DFT results

compound, symmetry, system, theory, remark, result
scission of surface-bound CH₃C into surface-bound CH₃ and a carbon adatom on the Al termination of RuAl(100), -, -, optB88-vdW//rev-vdW-DF2, the same calculation in rev-vdW-DF2 missed its lab check, activation barrier relative to the adsorbed reactant 1.25 eV
acac adsorbed on Pt(111), -, acac: acetylacetonate, rev-vdW-DF2, -, shortest adsorbate-to-substrate O–Pt bond distance 2.07 Å; shortest adsorbate-to-substrate C–Pt bond distance 2.09 Å; max. C-C bond length (adsorbate) 1.54 Å; maximum C-O bond length within the adsorbate 1.34 Å
β-trisilicon tetranitride, No. 176, "C_Si–V_N center, charge 0, spin 1/2, on the N site with 3 Si at a mean 1.73 Å, about Cs symmetry, nucleus: C with 3 N at 1.45 to 1.46 Å, part of the defect and with the most spin", r2SCAN on HSE06 geometries, -, Voronoi spin population of the atom 0.630 electrons
isolated system of one neutral nitrogen atom and one neutral tungsten atom, -, "vs. Ecm, classical scattering on the repulsive part of V(r), lowest state found", scalar-relativistic CCSD(T), not checked against measurements, momentum transfer cross-section σmt at a collision energy of 100 eV 2.63 Å²
single Cd atom on suspended single-layer 1H-WS₂ with one V_S in the top face, -, at the transition state for crossing the sheet, r2SCAN+rVV10, -, distortion energy of the sheet 7.55 eV
"InGaZnO₄ (amorphous, initially bare) after HCl adsorption to a surface coverage of 12.0 per square nanometer", -, simulation cell with a 1.16 nm² cross-section parallel to the surface, HSE06//r2SCAN+rVV10, "a rebuilt layer, which a real surface needn't reach; one patch of a glass that a learned potential made", "vacuum level shift relative to the unmodified surface, referenced to the electrostatic potential deep in the slab 0.47 eV"
gaseous InMe2(CH2SiMe3), -, name: dimethyl(trimethylsilylmethyl)indium, binary-encounter-Bethe (BEB) theory on Hartree-Fock orbitals with an ωB97M-V threshold, not checked against measurements, total ionisation cross section σ_ion for 70 eV electrons 24.7 Å²; total ionisation cross section σ_ion for 100 eV electrons 23.9 Å²; total ionisation cross section σ_ion for 200 eV electrons 18.9 Å²; total ionisation cross section σ_ion for 500 eV electrons 11.1 Å²; total ionisation cross section σ_ion for 1000 eV electrons 6.73 Å²
amorphous silicon oxycarbide with 9% C and no H (modelled as Si42C10O64), -, "reaction Si-C + NH3 → Si-NH2 + H-C of one molecule with one Si-C bond, at one 1.97 Å bond picked as typical, with the attacked Si bonded to 3 O and 1 C, and the leaving C to 4 Si at angles of 100°, 110° and 111° to the bond", r2SCAN+rVV10, not checked against measurements; the glass is a bond-switching model; other bonds change too, ΔE(free molecule + empty glass → pre-reaction complex) 1.38 eV
gaseous CoI2, -, name: cobalt diiodide, PBE0-D3(BJ)//ωB97X-D3(BJ), not checked against measurements; a ground state's spin is unsure, adiabatic ionization energy (AIE) 9.25 eV
Cd solute at the (10-11)[1-210] symmetrical tilt grain boundary in hcp Ti, -, one impurity atom per 0.78 nm², r2SCAN meta-GGA, this method missed its lab check, "minimum segregation energy over all sites, relative to a substitutional site in bulk Ti (negative if bound) -0.11 eV"
second transition state in the aqueous cleavage of the Si-N bond of Si(NH2)3-NHSiH3 (a cluster model of silicon nitride) by NH2OH (by its O), -, "3 further explicit waters, etchant at 1 mol/L, associative path; at this point: H transfer", B3LYP-D4/C-PCM, -, Si–N distance to the leaving group 1.842 Å; imaginary-mode frequency νi (magnitude) 233 cm-1
the reaction AlH3* → AlH2* + H* on Mo(110), -, -, rev-vdW-DF2, -, Al-H bond length in the transition state (breaking bond) 1.82 Å; magnitude of the TS imaginary frequency with the slab atoms held fixed 363 cm-1; q_Bader(ads) at the TS -0.21 e; ΔZPE‡ (forward) -0.06 eV